Simulation summary

formula, space group, system, method, remark, result
rutile SnO2, P42/mnm, "Bi on Sn's site, net spin 0 μB at charge +1 and 1 μB at charge 0", HISS + one-dimensional multiphonon theory with HSE06 coupling, "other routes probably dominate; such values missed their lab check badly, and real capture can be far faster", direct multiphonon capture cross-section at 300 K (hole capture at charge 0) 1e-24 cm²
4H-SiC, -, "Vac_Si–C_Si center, hexagonal–hexagonal Si site pair, spin magnetic moment per defect of 1 μB at charge +1 and 0 μB at charge 0", HSE06 + one-dimensional multiphonon theory, "the same atoms are lower as another defect; may be a broken-symmetry spin state; the spin is unsure; the carrier changes its orbital on the way; from an extrapolated curve; other routes probably dominate; such values missed their lab check badly, and real capture can be far faster", direct multiphonon capture cross-section at 300 K (electron capture at charge +1) 2.1e-18 cm²; direct multiphonon capture cross-section at 150 K (electron capture at charge +1) 1.3e-19 cm²; direct multiphonon capture cross-section at 450 K (electron capture at charge +1) 1.2e-17 cm²; direct multiphonon capture coefficient at 300 K (electron capture at charge +1) 4.2e-11 cm³/s; activation energy of the capture cross-section near 300 K (electron capture at charge +1) 0.12 eV
beta-Ga2O3, "C2/m, No. 12", "H_i–S_O center, O sublattice position coordinated by 3 Ga atoms, mean separation 1.91 Å, total spin magnetization 1 μB (charge state +2), 0 μB (charge state +1)", HSE06 + one-dimensional multiphonon theory, "one charge is never the lowest (negative U); the pair isn't bound at some charges; the host also self-traps holes; the repulsion is overstated; such values missed their lab check badly, and real capture can be far faster", direct multiphonon capture cross-section at 300 K (hole capture at charge +1) 7e-20 cm²; direct multiphonon capture cross-section at 150 K (hole capture at charge +1) 2.7e-21 cm²; direct multiphonon capture cross-section at 450 K (hole capture at charge +1) 3.1e-19 cm²; direct multiphonon capture coefficient at 300 K (hole capture at charge +1) 4.3e-13 cm³/s; activation energy of the capture cross-section near 300 K (hole capture at charge +1) 0.10 eV
beta-Si3N4, "P6_3/m, No. 176", "C_Si–C_Si center, total spin moment of 0 μB in the 0 charge state and 1 μB in the -1 charge state, with a metastable structure in the -1 charge state", HSE06 + one-dimensional multiphonon theory, "one charge is never the lowest (negative U); the pair isn't bound at some charges; such values missed their lab check badly, and real capture can be far faster", direct multiphonon capture cross-section at 300 K (electron capture at charge 0) 1.4e-19 cm²; direct multiphonon capture cross-section at 150 K (electron capture at charge 0) 1.8e-19 cm²; direct multiphonon capture cross-section at 450 K (electron capture at charge 0) 1.6e-19 cm²; direct multiphonon capture coefficient at 300 K (electron capture at charge 0) 1.9e-12 cm³/s; activation energy of the capture cross-section near 300 K (electron capture at charge 0) 0.00 eV
α-Al2O3, -, "Hg_Al defect, spin magnetic moments of 2 and 1 μB in charge states +1 and 0, respectively", HSE06 + one-dimensional multiphonon theory, "such values missed their lab check badly, and real capture can be far faster", direct multiphonon capture cross-section at 300 K (hole capture at charge 0) 2.7e-17 cm²; direct multiphonon capture cross-section at 150 K (hole capture at charge 0) 2.9e-17 cm²; direct multiphonon capture cross-section at 450 K (hole capture at charge 0) 3.1e-17 cm²; direct multiphonon capture coefficient at 300 K (hole capture at charge 0) 2.2e-10 cm³/s; activation energy of the capture cross-section near 300 K (hole capture at charge 0) 0.00 eV
monoclinic HfO2, -, "W_i defect, spin magnetic moments of 1 and 0 μB in charge states -1 and -2, respectively", r2SCAN + one-dimensional multiphonon theory with HSE06 coupling, "the carrier changes its orbital on the way; such values missed their lab check badly, and real capture can be far faster", direct multiphonon capture cross-section at 300 K (electron capture at charge -1) 3.3e-18 cm²
rutile GeO2, -, "Nb_Ge defect, spin magnetic moments of 0 and 1 μB in charge states +1 and 0, respectively", HSE06 + one-dimensional multiphonon theory, "other routes probably dominate; such values missed their lab check badly, and real capture can be far faster", direct multiphonon capture cross-section at 300 K (electron capture at charge +1) 2.3e-15 cm²; direct multiphonon capture cross-section at 150 K (electron capture at charge +1) 4.8e-15 cm²; direct multiphonon capture cross-section at 450 K (electron capture at charge +1) 1.5e-15 cm²; direct multiphonon capture coefficient at 300 K (electron capture at charge +1) 5.2e-08 cm³/s; activation energy of the capture cross-section near 300 K (electron capture at charge +1) -0.03 eV
Si, -, "Ga_Si–Au_Si center, spin magnetic moments of 1 and 0 μB in charge states -1 and -2, respectively", HSE06 + one-dimensional multiphonon theory, "such values missed their lab check badly, and real capture can be far faster", direct multiphonon capture cross-section at 300 K (electron capture at charge -1) 8.7e-18 cm²; direct multiphonon capture cross-section at 150 K (electron capture at charge -1) 2.5e-18 cm²; direct multiphonon capture cross-section at 450 K (electron capture at charge -1) 1.3e-17 cm²; direct multiphonon capture coefficient at 300 K (electron capture at charge -1) 1.8e-10 cm³/s; activation energy of the capture cross-section near 300 K (electron capture at charge -1) 0.03 eV